Calculated properties

1. decomposition of surface-bound HCOOH to surface-bound CHOH and O on Ir(211) with 1.8 coadsorbed CH₂CHCH₂ per nm², 1.09 nm² of surface per periodic cell: harmonic transition-state theory on RPBE//rev-vdW-DF2 (remark: any barrier to entering the layer is left out) log10 of the reactive sticking coefficient at 300 °C, neglecting site blocking by the layer -10.2
2. fluorine interfacial diffusion at the coincidence-lattice interface of Ir(111) against O-terminated SiO₂ α-quartz (0001), commensurate 13:4 interface supercell, rotated 13.9°, SiO₂ strained -0.4%/-0.4%: PBEsol (remark: the same calculation in r2SCAN missed its lab check; an idealized interface) relative stability of substitutional F (energy above the lowest-energy F state there) 0.55 eV, relative energy of the substitutional F–vacancy pair on Ir sites, referenced to the most stable F state there 0.36 eV
3. clean InN(10-10), reaction AlCH3(g) → AlCH3* (adsorption of a growth species), 1.61 nm² cell: HSE06-D3(BJ)//r2SCAN+rVV10 (remark: not checked against measurements) energy of adsorption (negative when energetically favourable) -4.02 eV
4. Mo(C6H6)2 adsorbed on Si-terminated hexagonal MoSi2(10-11): RPBE//rev-vdW-DF2 (remark: the same calculation in rev-vdW-DF2 missed its lab check) adsorption energy E_ads (negative = bound) -0.21 eV
5. monoclinic ZrO₂, Hf_Zr-Si_Zr associate, charge -1, C1 symmetry, local vibrational mode: the 2nd highest of 2, mainly a stretch of O-Si: r2SCAN (remark: may lie within the host's longitudinal optical band) fractional contribution to the kinetic energy of the mode from one oxygen atom located 1.66 Å from the defect silicon 0.66, kinetic energy distribution (KED) fraction for the Si atom in the defect 0.21
6. a Si vacancy near the interface of HfSiO4 on Si(001), 1.8 Å into the Si from interface 1, the upper (001) face of Si against HfSiO4, at a site bonded to 4 Si: r2SCAN (remark: one site in one model; shallow levels aren't counted; a nearby site is lower; a lower state of another sort isn't counted; the defect moves or rebonds away from this site; includes a wider rearrangement of the stack; its rebonding leaves an atom further out short of a bond) stable charge state at the Si VBM 1 e, stable defect charge at the n-type limit of the Si gap (E_F = E_CBM) -2 e
7. shorted Hf₀.₅Zr₀.₅O₂ FeCAP (Pca21 phase, (001) orientation) with RuAl(110) on both sides, thickness 8 cation planes, ordered alloy, CsCl-structured RuAl at the film's in-plane lattice, abrupt single-domain model, polarization from the cubic fluorite reference, 1/2 F per outermost cation added at the top interface, P pointing down, away from the top interface: PBEsol with a finer k-mesh on r2SCAN+rVV10 geometries (remark: the same calculation in HSE06 missed its lab check) electron Schottky barrier height with polarization pointing away from the interface 1.34 eV, Φ_n (P pointing toward the interface) 1.48 eV, hole injection barrier at the electrode from which the polarization points away 2.70 eV, Φ_p (P pointing toward the interface) 2.57 eV
8. CH₃CHCH₂* → CH₂CHCH₂* + H* on Si-terminated IrSi(011) (b < a < c) with 5.1 Cl nm⁻² preadsorbed, 1.57 nm² of surface per periodic cell: harmonic transition-state theory on RPBE//rev-vdW-DF2 (remark: the layer rearranges into a higher form than its reference, and a lower one may exist) log₁₀(k_−1/s⁻¹), reverse step, per site with θ = 1 for each reacting adsorbate, T = 300 °C 10.2
9. polar orthorhombic (Pca21) ZrO2 with Al on 12.5% of the cation sites and compensating vacancies on 3.12% of the O sites, with the dopants filling adjacent cation planes in turn, normal to the polar phase's c axis, stress-free, Zr28Al4O62 cell: r2SCAN+rVV10 (remark: the polar phase is strongly distorted) cell volume normalized per cation site 33.36 Å³, average anion off-centering along the polar direction, relative to the fluorite sites 0.200 angstrom
10. parallel bilayer of GaSe-type InS on SnSe2 sliding from AbC AbbA to AbC BccB stacking, bottom-up stacking notation, uppercase anions, strained into a commensurate 1×1 cell: r2SCAN+rVV10 (remark: not checked against measurements) lattice constant a 3.836 angstrom, biaxial strain Δa/a_0 of the SnSe₂ sheet 0.53 %, biaxial strain of the GaSe-type InS layer -0.52 %, change in electrostatic potential difference across the slab (vacuum above minus vacuum below) -8.3 mV, switchable vertical polarization in 2D (half the absolute difference in areal dipole density between the two states) 0.037 pC/m, interlayer binding energy (in AbC BccB stacking) 15.33 meV/Å²
11. C-doped AlN (P63mc, 1.39% of Al sites substituted, 6.7×10²⁰ cm⁻³), periodic neutral doping, host r2SCAN lattice, single mirror plane at the site, without spin-orbit coupling: TASK on r2SCAN geometries (remark: not checked against measurements; another form is close in energy, and other methods may prefer it) theoretical centroid of the lowest minority-spin in-gap impurity band above the VBM 1.00 eV, theoretical lower edge of the lowest minority-spin in-gap impurity band relative to the VBM 0.99 eV, theoretical top of the lowest impurity band in the minority-spin channel in the band gap, measured from the valence band maximum 1.01 eV, occupancy f of the lowest minority-spin impurity band (IB) in the gap 100 %, percentage of the lowest minority-spin impurity band in the gap residing on C 0.0 %, percentage of the lowest-energy minority-spin dopant-induced gap band residing on atoms next to carbon 69 %
12. hexagonal La₂O₃, Hf_La-Va_La associate, q = 0, 4-fold coordinated O site, host O–La bond lengths 2.37–2.45 Å: r2SCAN (remark: such values missed their lab check, which had only other elements) initial-state ΔE_B(La 3d), defective minus perfect crystal, for a single atom 3.0 Å from the defect centre (lower signed value of 2 site types there) -0.03 eV, initial-state La 3d core-level binding energy shift relative to the pristine crystal for an atom 3.0 Å from the defect center (higher value of 2 inequivalent site types at that distance) 0.18 eV, La 3d initial-state CLS (binding-energy scale, perfect-crystal reference) of one atom at a distance of 3.4 Å from the defect centre 0.10 eV
13. reaction MoCp(CO)2(NO)* + O* → Mo(CO)2(NO)* + cyclo[CH(O)CHCHCHCH]* on Mo(321) precovered with 10.8 O per nm², 1.67 nm² of surface per periodic cell: r2SCAN+rVV10//rev-vdW-DF2 (remark: the same calculation in rev-vdW-DF2 missed its lab check on clean surfaces' barriers; the surface itself rearranges; the layer rearranges into a higher form than its reference, and a lower one may exist; only an estimate, as no saddle converged) activation energy relative to the separately adsorbed reactants 5.97 eV
14. bixbyite In₂O₃ [Ia-3], Ti_In-Oᵢ associate, charge +2, spin 1/2, on the In site with 6 O at a mean 2.19 Å, about C1 symmetry, nucleus: O with 1 O at 1.31 Å, 1 Ti at 2.13 Å and 1 In at 2.27 Å, part of the defect and with the most spin: r2SCAN on HSE06 geometries (remark: the sign means little, as η is near 1) oxygen-17 quadrupole coupling constant (QCC) -13.3 MHz
15. wurtzite Al0.67Sc0.33N with Hf on 8.33% of the cation sites and C on 8.33% of the anion sites, stress-free, one quasi-random Al28Sc16Hf4C4N44 cell: HSE06 (remark: the same calculation in r2SCAN+rVV10 missed its lab check) high-frequency dielectric constant perpendicular to the c axis 5.19, ε_∞ parallel to c 5.59
16. low-density amorphous SiO₂, reaction Si-O + HCl → Si-Cl + H-O of one molecule with one Si-O bond, before reaction, molecule adjacent to a single bond of length 1.62 Å selected for low TS energy, target Si bound to 4 O, departing O bound to 2 Si with a bond angle of 123°: r2SCAN+rVV10 (remark: the glass is a bond-switching model) atoms-in-molecules (AIM) charge on the Si undergoing attack 3.26 e, Bader charge on the leaving O atom -1.62 e, q_Bader(Cl of the molecule) -0.33 e, Bader charge on the transferred H atom 0.33 e
17. the reaction Ti(CH3NCH2)(N(CH3)2)2(Cp)* → Ti(N(CH3)2)2(Cp)* + CH3NCH2* on Si/Ti-terminated C54-TiSi2(131) (axes a < b < c): RPBE//rev-vdW-DF2 (remark: this method puts whole depositions too far uphill; a bond is so stretched that an adsorbate may be little more than its pieces) reaction energy with each species adsorbed separately -1.84 eV
18. gallium zinc oxide (amorphous, 1 Ga per 5 Zn), Zn atom (with a share of the trapped electrons; neighbours O at 1.98, 2.07 and 2.09 Å; nearest metal Zn at 2.54 Å; 1.74 Å from the defect) at an O vacancy (charge 0; the missing O was bonded to 4 Zn; nearest metals Zn at 1.3 Å, Zn at 1.7 Å, Zn at 1.8 Å, Zn at 2.9 Å and Zn at 3.5 Å): LAK on r2SCAN geometries (remark: such values missed their lab check; a learned potential made the glass) zinc-67 quadrupolar coupling C_Q 15.6 MHz, quadrupolar asymmetry parameter η_Q 0.72
19. Al(CH3)2 adsorbed on Al-terminated NiAl(100): RPBE//rev-vdW-DF2 (remark: the same calculation in rev-vdW-DF2 missed its lab check) formation energy referenced to solid Al and gas-phase CH₄ and H₂ 0.59 eV
20. clean NiSi(010) slab (Miller indices referred to the Pnma cell with b shortest), W atom (bonded to 5 Cl, and to 2 Si and 2 Ni of the surface) of intact adsorbed WCl5, adsorbed at a surface density of 0.89 × 10¹⁴ per cm²: PBEsol ΔSCF on r2SCAN+rVV10 geometries (remark: its lab check passed, but had no case like this; the thin slab distorts; the surface is metastable, as it has a lower form; its calibration, in a metal, may not carry over; at best metastable, as a reacted form is lower; about the mean of a spin-split line; less sure for a transition metal in a compound) E_B(W 4f7/2) (E_F = 0, calibrated to one experimental line) 31.92 eV
21. beta-Si₃N₄ [P6₃/m], Hf_Si-Va_N associate, N site with Si coordination number 3 and average bond distance 1.74 Å, supercell moment 1 μB for charge -2, 0 μB for charge -3: r2SCAN (remark: such values missed their lab check) 0 K emission peak width (FWHM) for capture of a VBM hole by the -3 charge state 0.61 eV
22. cubic ZrN [Fm-3m], Bi diffusing by the vacancy mechanism, substitutional on the Zr site, paired with V_Zr: PBEsol on r2SCAN geometries (remark: not checked against measurements) binding energy of the solute–vacancy pair (positive values mean binding) 0.31 eV
23. Zr [P63/mmc], Li migration by the vacancy mechanism, on Zr's site, paired with a vacancy of Zr: PBEsol on r2SCAN geometries (remark: the same calculation in r2SCAN missed its lab check on differences between solutes) activation energy of diffusion with equilibrium vacancies 2.66 eV, extrinsic diffusion activation energy (fixed vacancy concentration) 0.48 eV
24. solid Cr(C11H11)2 (C11H11 has SMILES Cc1ccc(C)[c-]2cccc12), molecular crystal, monoclinic Cc, primitive cell with 4 formula units: r2SCAN+rVV10//rev-vdW-DF2 (remark: the same calculation in rev-vdW-DF2 missed its lab check on differences between like compounds) sublimation energy excluding zero-point and thermal contributions 130.9 kJ mol⁻¹, estimated sublimation enthalpy ΔH_sub at 298 K (static ΔE_sub − 2RT) 126.0 kJ mol⁻¹